Task: estimate the r2SCAN+rVV10 result for the band of the skeletal bend at N bonded to two C and Hf (mixed with the Hf-N stretch of N bonded to two C and Hf; rock of CH3 bonded to N; one mode per cell) at the reacting site after the step O-H* + HfCp(NMe2)3 → O-Hf(C5H5)(NMe2)2* + HNMe2 on hydroxylated α-cristobalite SiO$_{2}$(101) (single silanols, 4.9 OH/nm²) (supercell cross-section 1.6 nm²) (remark: such values missed their lab check in r2SCAN+rVV10; the product may have lower forms).
Answer: ω$_{harm}$ 498 cm-1 and harmonic vibrational frequency upon H-to-D isotopic substitution 438 cm-1

Task: estimate the RPBE//rev-vdW-DF2 result for the reaction Rh(CH2CHCH2)(CO)2* → Rh(CH2CHCH2)(CO)* + CO* on Si-terminated MnP-type RhSi(011) (axes b < a < c) (remark: this method puts whole depositions too far uphill).
Answer: reaction energy relative to isolated adsorbed species, without coadsorbate interactions -0.40 eV

Q: What does HISS give for O vacancy in amorphous In–Ga–Zn–O with a cation ratio In:Ga:Zn of 4:2:3 (structure 1, 168 atoms per cell, E$_{F}$ = E$_{C}$, μ = ½E(O$_{2}$)) (remark: a learned potential made the glass; not checked against measurements; corrected for the glass's own relaxation)?
A: The defect formation energy at the lowest-energy site, q = +2 is 2.69 eV.

Q: What does r2SCAN-D4//ωB97X-D3(BJ) give for the gas-phase protolysis MoOCl4 + CH3CH(CH3)OH → MoO(CH3CH(CH3)O)Cl3 + HCl (remark: the same calculation in ωB97M-V missed its lab check on transition metals' reaction enthalpies)?
A: The enthalpy change of the reaction at 298 K is -41.7 kJ mol⁻¹.

Task: estimate the PBE0-D3(BJ)//ωB97X-D3(BJ) result for gaseous Cu(OAc) (name: (acetato)copper) (remark: not checked against measurements; the double hybrid and the other functionals disagree).
Answer: first vertical ionization energy 8.68 eV and adiabatic ionization energy (AIE) 8.29 eV

Q: What does HISS give for Te on the O site (TeO) in monoclinic zirconium dioxide in P2$_{1}$/c (3-fold Zr-coordinated O site, mean distance 2.09 Å, total magnetic moment 0 μB for q = 0 and 1 μB for q = -1) (remark: this method missed its lab check)?
A: The ε(0/−1) − E$_{v}$ is 5.63 eV and the E$_{c}$ − ε(0/−1) is 0.51 eV.

Task: estimate the HSE06 hybrid DFT result for the vacancy (VGe) in diamond-cubic germanium (at the measured lattice, charge -3, spin 1/2, about C1 symmetry, nucleus: Ge with 4 Ge at 2.46 to 2.54 Å, 5.57 Å from the atom with the most spin) (remark: probably depends on the cell's size; sensitive to the k-mesh; rough, as it's sensitive to the k-mesh; the isotropic part lacks core polarization).
Answer: isotropic component of the germanium-73 hyperfine tensor -25.1 MHz and uniaxial part (A∥ − A$_{iso}$)/2 of the Ge-73 hyperfine tensor -3.41 MHz

Q: What does DFT-LDA give for wurtzite Al$_{0.67}$Sc$_{0.33}$N with Hf on 4.17% of the cation sites and C on 4.17% of the anion sites (fully relaxed, single Al$_{30}$Sc$_{16}$Hf$_{2}$C$_{2}$N$_{46}$ SQS)?
A: The static dielectric constant in the c-plane, strain-clamped is 10.29 and the static dielectric constant along c at fixed strain is 16.18.

Q: What does DD-r2SCAN give for a pair made of Y on the Al site and an Al vacancy defect (YAl–VAl) in w-aluminum nitride (M$_{tot}$ = 2 μ_B at q = +1, M$_{tot}$ = 3 μ_B at q = 0, metastable state at q = 0) (remark: the same atoms are lower as another defect; a lower electronic state was found; such values missed their lab check)?
A: The ΔE$_{rel}$ at q = +1, initial geometry q = 0 is 1.28 eV, the Huang–Rhys factor S for relaxation in charge state +1 from the geometry of charge state 0 is 27, the effective phonon frequency ħΩ for charge state +1 in the +1/0 configuration coordinate diagram is 44 meV, the ΔE$_{rel}$ at q = 0, initial geometry q = +1 is 1.25 eV, the Huang–Rhys factor S for relaxation in charge state 0 from the geometry of charge state +1 is 25 and the effective phonon frequency ħΩ for charge state 0 in the +1/0 configuration coordinate diagram is 45 meV.

Task: estimate the LAK on r2SCAN geometries result for an O atom (bonded to 4 Ga at 1.89 to 2.22 Å) in Ga$_{2}$O$_{3}$ with an amorphous structure (quenched, defect-free, sample ID 3) (remark: such values missed their lab check; a learned potential made the glass).
Answer: C_Q(¹⁷O) -2.28 MHz

Q: What does r2SCAN meta-GGA give for an O atom (bonded to 1 In and 2 Ga; 3.19 Å from the defect) at an O vacancy holding one H (charge +1; as H on metal; the missing O was bonded to 2 In and 2 Zn; nearest metals In at 2.0 Å, Zn at 2.2 Å, Zn at 2.2 Å, In at 2.6 Å and Zn at 3.2 Å) in amorphous InGaZnO4 (remark: such values missed their lab check; a learned potential made the glass; the sign means little, as η is near 1)?
A: The C_Q(¹⁷O) is 4.77 MHz and the asymmetry parameter of the nuclear quadrupole interaction is 0.98.

Task: estimate the DFT (PBEsol) result for Ca/Ti co-substituted wurtzite AlN with cation-site fractions of 8.33% Ca and 8.33% Ti ((0001) film, equibiaxial strain -3%, one SQS realization (Al$_{40}$Ca$_{4}$Ti$_{4}$N$_{48}$), single polarization domain) (remark: not checked against measurements).
Answer: stiffness matrix element C11 351 GPa, stiffness matrix element C12 167 GPa, stiffness matrix element C13 122 GPa, stiffness matrix element C33 346 GPa and stiffness matrix element C44 78 GPa

Q: What does PBE0-D3(BJ)//ωB97X-D3(BJ) give for the gas-phase dissociative electron attachment e⁻ + AlCl(OMe) → AlCl + OCH3⁻ (remark: not checked against measurements)?
A: The thermochemical threshold at 0 K is 1.37 eV.

Task: estimate the r2SCAN+rVV10 result for the reaction HfCl4 → HfCl3* + Cl* at a full inhibitor layer of ethanol (bound by EtOH → C2H5O* + ½ H2; 4.7 per nm²) on Cu(111) (clean surface) (simulation cell cross-section 1.48 nm²) (remark: not checked against measurements; includes a rearrangement of the surface; the inhibitors move aside, over an unknown barrier; the top may be a constrained point on the way into the layer).
Answer: transition-state level, with the zero of energy at the separated reactants -0.08 eV and change in transition-state energy due to the inhibitor (inhibited − uninhibited, most favorable site on each) 1.03 eV

Q: What does r2SCAN meta-GGA give for a Br interstitial (Br$_{\mathrm{i}}$) in hafnia in Pca2$_{1}$ (at the global minimum of its migration energy profile) (remark: a rival form or path lies close; not checked against measurements)?
A: The lowest eigenvalue of the elastic dipole tensor in charge state +1, with the Fermi level at the VBM (positive for lattice expansion) is 15.9 eV, the middle of the three eigenvalues of the elastic dipole P, charge state q = +1, Fermi level pinned at the VBM, P > 0 for expansion is 30.5 eV and the most positive principal value of the elastic dipole tensor for charge state +1, Fermi level pinned at the VBM (positive for an expansive defect) is 33.8 eV.

Task: estimate the RPBE//rev-vdW-DF2 result for the reaction AlH2(Cp)* → AlH2* + (Cp)* on Al-terminated RuAl(100).
Answer: activation energy from the adsorbed reactant 0.77 eV and apparent activation energy relative to the gas-phase reactant -0.83 eV

Task: estimate the RPBE ΔSCF on r2SCAN+rVV10 geometries result for an S atom (bonded to 2 C, and to Si of the surface) of intact adsorbed thiophene on clean NiSi(010) surface (indexed in Pnma with b as the shortest axis) (adsorbate coverage of 0.89 per nm²) (remark: its lab check passed, but had no case like this; the thin slab distorts; the surface is metastable, as it has a lower form).
Answer: S 2p3/2 core-level binding energy (CLBE, Fermi-level reference, aligned to one measured peak) 163.61 eV

Task: estimate the DFT (PBEsol) result for isolated W_ad on Mo(110) (biaxial tension, ε = 3%) (remark: the same calculation in r2SCAN+rVV10 missed its lab check on metal adatoms).
Answer: adsorption energy relative to the free atom (negative = bound) -7.456 eV

Q: What does r2SCAN-D4//ωB97X-D3(BJ) give for the gas-phase dissociative ionization e⁻ + NHSiMe3 → (CH3)2SiNH + CH3⁺ + 2 e⁻ (parent molecule: trimethylsilylaminyl radical) (remark: not checked against measurements)?
A: The thermochemical threshold at 0 K is 11.91 eV.

Task: estimate the LAK ΔSCF on r2SCAN geometries result for the O atom (of those within 4 Å) whose 1s level changes most at interstitial H (charge -1) in amorphous Ga-Zn-O with Ga:Zn = 1:1 (remark: not checked against measurements; a learned potential made the glass; without the cell's charged background, about 0.2 eV higher per unit of positive charge; some sites include a lasting rearrangement of the glass; most sites probably have a lower form).
Answer: average O 1s binding energy shift of 8 sites with respect to the O average in the defect-free film -0.27 eV, lowest of 8 site-resolved oxygen 1s binding-energy shifts, with the oxygen mean in the defect-free film taken as zero -0.90 eV and maximum ΔE$_{B}$(O 1s) over 8 sites, referenced to the mean for O in the defect-free film 0.25 eV

Q: What does B2GP-PLYP-D3(BJ)//ωB97X-D3(BJ) give for the gas-phase ion-pair formation e⁻ + SiCl4(NHMe2) → SiCl4⁻ + HNMe2⁺ + e⁻ (remark: not checked against measurements)?
A: The thermochemical threshold at 0 K is 7.72 eV.

Q: What does LAK on r2SCAN geometries give for an O atom (bonded to 1 In and 3 Zn; 3.32 Å from the defect) at interstitial H (charge -1; as a hydroxyl; nearest metals Zn at 2.3 Å, In at 2.6 Å, Ga at 2.7 Å, In at 2.8 Å and Ga at 2.8 Å) in amorphous oxide with a metal composition of In:Ga:Zn = 1:1:4 (remark: such values missed their lab check; a learned potential made the glass; it may ionize in a larger cell; metals trap two of the electrons, and in HSE06 such forms are almost never as stable as charge +1)?
A: The C_Q(¹⁷O) is -2.61 MHz.

Q: What does ωB97M-V//ωB97X-D3(BJ) give for the gas-phase dissociation SiEt2⁺ → SiEt⁺ + C2H5 (remark: not checked against measurements)?
A: The ΔE$_{diss}$(0 K) is 2.06 eV.

Task: estimate the RPBE result for the bcc Mo(110)/melt-quenched W$_{2}$B/bcc Mo(110) junction with a W$_{2}$B thickness of about 10 Å (lowest-energy of 3 small samples, layers listed bottom to top, close-packed rows parallel) (remark: the same calculation in r2SCAN missed its lab check; a learned potential made the glass).
Answer: unrelaxed work of separation at the weakest rigid cut 5.29 J/m², relaxed W$_{sep}$ at the weakest rigid cut 4.90 J/m², unrelaxed separation work between the underlying Mo and the W$_{2}$B 5.27 J/m² and rigid-cut work of separation, W$_{2}$B/upper Mo 5.89 J/m²

Q: What does PBE0-D3(BJ)//ωB97X-D3(BJ) give for gaseous SO2Cl (name: chlorodioxosulfur) (remark: this method's mean absolute error is over its lab check's limit)?
A: The adiabatic electron affinity (EA_a) is 3.96 eV.

Task: estimate the r2SCAN meta-GGA result for monoclinic (P21/c) ZrO$_{2}$ with Y on 6.25% and Ti on 3.12% of cation sites and compensating vacancies on 1.56% of O sites (fully relaxed, single Zr$_{29}$Y$_{2}$TiO$_{63}$ SQS).
Answer: ε$_{r}$^S (static, mean) 20.1, lowest principal low-frequency permittivity at constant strain, electronic plus ionic 17.3, intermediate principal static dielectric constant at constant strain 20.7 and largest eigenvalue of the static dielectric tensor at fixed strain 22.3

Task: estimate the DD-RSH-CAM result for Si on the In site (SiIn) in bixbyite indium(III) oxide (8a site, CN = 6 (O), d$_{avg}$ = 2.18 Å) (remark: a further charge may be stable; this method missed its lab check).
Answer: highest stable defect charge state 1 e and lower end of the stable charge-state range 0.00 e

Task: estimate the PBEsol on r2SCAN geometries result for a Co interstitial (Co$_{\mathrm{i}}$) in tantalum metal in P4$_{2}$/mnm (remark: not checked against measurements).
Answer: dissolution energy of Co, referenced to bulk Co 1.18 eV

Q: What does r2SCAN+rVV10 give for Hf(OMe)4 adsorbed on bare θ-TaN(0001), ending in Ta (intact molecule, surface coverage 1.12 nm^-2) (remark: this method missed its lab check; partly dissociated, with a bond stretched by over 18%; counts from the monomer, though the vapour can be largely dimers; the surface is metastable, as it has a lower form)?
A: The E$_{ad}$ (negative values indicate attraction to the surface) is -3.97 eV.

Q: What does optB88-vdW//rev-vdW-DF2 give for the reaction NiCp(NO)* → Ni(NO)* + (Cp)* on Ni-terminated δ-Ni2Si(100) (axes b < a < c) (remark: the same calculation in rev-vdW-DF2 missed its lab check)?
A: The activation energy from the adsorbed reactant is 1.05 eV and the apparent activation energy relative to the gas-phase reactant is -1.82 eV.

Q: What does HSE06 on r2SCAN+rVV10 geometries give for a free-standing (0001) film of 2 cation layers cut from wurtzite (P63mc) GaN (2×2 cell, with 3 × (F⁻ added on the positive face and H⁺ added on the negative face) per 35 Å² cell) (remark: not checked against measurements; sensitive to the arrangement of H)?
A: The E$_{vac}$ at the face with positive polarisation charge referenced to E$_{vac}$ at the face with negative polarisation charge is 3.00 eV.

Q: What does RPBE on r2SCAN geometries give for substitutional Al on the Zr site in amorphous Zr$_{61}$Ni$_{39}$ (mean of the per-site values) (remark: not checked against measurements; a learned potential made the glass; only 2 sites gave a value)?
A: The ΔE$_{sub}$, reference: bulk Al, bulk Zr is -0.50 eV.